Simulation summary

crystal	space group	system	method	remark	solute-vacancy binding energy (positive if they attract) [eV]
nickel monoaluminide	Pm-3m, No. 221	Cu diffusing by the vacancy mechanism, Ni-site substitutional–vacancy pair, vacancy also on the Ni site	PBEsol on r2SCAN geometries	not checked against measurements	0.03
tungsten monocarbide	P-6m2, No. 187	Na diffusing by the vacancy mechanism, W-site substitutional–vacancy pair, vacancy also on the W site	RPBE on r2SCAN geometries	not checked against measurements; may not be converged with the cell's size	1.11